{"formula": "HfSSe", "case": "two-dimensional (2D) nanosheet", "xc": "DFT (PBEsol)", "remark": "doubtful", "cell parameter along the b axis [Å]": 18.98}
{"formula": "W3SeS5", "case": "sheet", "xc": "SCAN", "remark": "doubtful", "electron affinity (EA) [eV]": 4.0}
{"formula": "AlNaSi(100) surface", "sg": "P4/nmm", "case": "8.2 Å slab", "xc": "RPBE", "remark": "doubtful: it includes the strain energy of another functional's geometry", "surface energy σ [J/m2]": 0.5}
{"formula": "FeB-type YPt", "sg": "Pnma", "case": "(010) surface, 9.0 Å film", "xc": "PW91", "vacuum work function [eV]": 3.1}
{"formula": "Mg2CdZnO4", "sg": "C2/m", "xc": "DFT (PBEsol)", "unit cell dimension a [Å]": 10.24, "cell parameter along the b axis [Å]": 3.076, "c lattice constant [Å]": 5.367, "lattice parameter β (conventional cell) [degrees]": 99.88}
{"formula": "Bi3SbTeSe5", "case": "sheet", "xc": "DFT (PBEsol)", "ΔE_mix vs. isostructural 2D Bi3SbTe6 and 2D Bi3SbSe6 [meV per atom]": 19.38}
{"formula": "Ta2Ba3O8", "sg": "R-3m", "xc": "DFT (LDA)", "me* [mₑ]": 0.42}
{"formula": "Hg2Na", "case": "(10-10)-oriented slab, thickness: approx. 14 Å", "xc": "DFT (PBE)", "unit cell dimension a [Å]": 3.319, "cell parameter along the b axis [Å]": 5.189, "mean nearest-neighbour (NN) spacing [Å]": 3.152, "out-of-plane distance between the outermost atoms [Å]": 12.49}
{"formula": "Ga4In2P3Sb3", "sg": "Pmm2", "case": "O_{i}^0 center, supercell size: 24 atoms, reference: pure elements", "xc": "r2SCAN+D4", "remark": "doubtful: it includes the strain energy of another functional's geometry", "formation energy E_f [eV]": -1.9}
{"formula": "Al3Ga2As3Sb2(11-20) surface", "sg": "R3m", "case": "8.3 Å slab", "xc": "DFT (PBE)", "E_vac − E_VBM [eV]": 4.9}
{"formula": "BiSb5Te9", "sg": "Cm", "xc": "HSEsol", "computed band gap [eV]": 0.4}
{"formula": "Ga3PAsSb(11-20) surface", "sg": "P3m1", "case": "6.1 Å slab", "xc": "DFT (LDA)", "remark": "doubtful: it includes the strain energy of another functional's geometry", "surface energy σ [J/m2]": 0.8}
{"formula": "Cu2Pt(010) surface", "sg": "P21/m", "case": "4.0 Å slab", "xc": "MACE-MPA-0 (machine-learned potential)", "surface energy σ [J/m2]": 1.7}
{"formula": "Se3S", "sg": "Im-3m", "xc": "PBEsol+D3(BJ)", "bulk modulus [GPa]": 93}
{"formula": "ordered Ga0.5Al0.5N(010) surface", "sg": "Cm", "case": "4.8 Å slab", "xc": "PET-OMAD-S (machine-learned potential)", "surface energy σ [J/m2]": 2.2}
{"formula": "ordered SrSe0.5S0.5", "sg": "P4/mmm", "xc": "DFT (PBE)", "low-frequency dielectric constant": 13}
{"formula": "InGaPAs", "sg": "R3m", "case": "neutral H interstitial, under -0.75% of biaxial strain in the (0001) plane (on the ordered crystal's own axes), 28-atom cell, from the pure elements", "xc": "DFT (PBE)", "formation energy E_f [eV]": 1.6}
{"formula": "MoMnN2(11-20) surface", "sg": "P63/mmc", "case": "4.2 Å slab", "xc": "DFT (r2SCAN)", "magnetic moment per atom [μ_B/atom]": 0.4}
{"formula": "NbLaBa2O6(010) surface", "sg": "C2/m", "case": "9.2 Å slab", "xc": "DFT (PBE)", "E_vac − E_VBM [eV]": 5.0}
{"formula": "SnSiO4", "sg": "P-421m", "xc": "DFT (PBEsol)", "computed widest band gap in the vicinity of the Fermi level [eV]": 1.980, "computed occupied-unoccupied gap [eV]": 1.980}
{"formula": "Si2CGe(11-20) surface", "sg": "R3m", "case": "6.9 Å slab", "xc": "DFT (PBE)", "mean nearest-neighbour (NN) spacing [Å]": 2.008, "separation of the film's two opposite outermost atomic planes [Å]": 6.794, "minimum distance between any two atoms [Å]": 1.840}
{"formula": "Al2InAs3(11-20) surface", "sg": "P3m1", "case": "6.2 Å slab", "xc": "DFT (PBE)", "electron affinity (EA) [eV]": 4.8}
{"formula": "HfZrGeSi3N8", "sg": "Pm", "xc": "r2SCAN+D3(BJ)", "remark": "doubtful: it includes the strain energy of another functional's geometry", "HfGe2Si3N8–HfZr2Si3N8 mixing energy (Pm endmembers as reference) [meV per atom]": 13.05}
{"formula": "BaCd2P2", "sg": "P-3m1", "case": "neutral P vacancy, 30-atom cell, from the pure elements", "xc": "MACE-MPA-0 (machine-learned potential)", "formation energy E_f [eV]": 1.8}
{"formula": "SnHfTi2S8", "sg": "C222", "xc": "optB88-vdW", "remark": "doubtful: it includes the strain energy of another functional's geometry", "enthalpy of formation [eV/atom]": -1.1}
{"formula": "InSe", "sg": "R3m", "case": "two-dimensional (2D) nanosheet, 3 monolayers", "xc": "DFT (LDA)", "me* [mₑ]": 0.13}
{"formula": "AlB2-type CrB2", "case": "V_{Cr}^0 center, 24-atom cell, B-rich growth conditions", "xc": "PET-OMat-S (machine-learned potential)", "formation energy E_f [eV]": -0.1}
{"formula": "TaAlO4", "sg": "C2/m", "xc": "DFT (PBE)", "enthalpy of formation [eV/atom]": -3.0}
{"formula": "In3AlSb3N", "sg": "R3m", "xc": "MS2", "remark": "doubtful: it includes the strain energy of another functional's geometry", "enthalpy of formation [eV/atom]": 0.0}
{"formula": "211 MAX phase AlZr2C(11-20) surface", "case": "8.2 Å slab", "xc": "DFT (PBE)", "vacuum work function [eV]": 2.4}
{"formula": "WVC(100) surface", "sg": "Pmn21", "case": "4.4 Å slab", "xc": "DFT (PBE)", "surface energy σ [J/m2]": 3.4}
{"formula": "ordered Mg0.5Zn0.5O(11-20) surface", "sg": "R-3m", "case": "7.5 Å slab", "xc": "DFT (PBEsol)", "E_vac − E_VBM [eV]": 4.8}